With r²SCAN+rVV10, we obtain for the orthorhombic CuTe(001)/cubic NbRh$_{3}$(100) interface a separation work of 1.88 J m⁻², a minimum atom–atom distance between film and substrate of 2.52 Å and a ΔΦ (film relative to the substrate) of -0.262 eV.
With r²SCAN+rVV10, we obtain for Pm-3m LaB6(111) on P63/mmc Ru(0001) a separation work of 3.30 J m⁻², a minimum atom–atom distance between film and substrate of 2.08 Å and a ΔΦ (film relative to the substrate) of -1.14 eV.
Calculations on the tetragonal Cu$_{2}$ZnSnSe$_{4}$(100)/cubic BeSe(100) interface with r²SCAN+rVV10 yield a separation work of 1.13 J m⁻², a minimum atom–atom distance between film and substrate of 2.15 Å and an interface dipole of -1.11 eV.
With r²SCAN+rVV10, we obtain for P-3m1 ZrSe2(0001) on R-3m CaGa2As2(10-14) a separation work of 0.548 J m⁻², a minimum atom–atom distance between film and substrate of 2.75 Å and an interface dipole of 1.45 eV.